In2NSb (R-3m) by revPBE+D3(BJ) → density of states within about 0.2 eV of the Fermi level 0.430 states/eV per atom, mean Fermi velocity 6.926 10⁵ m/s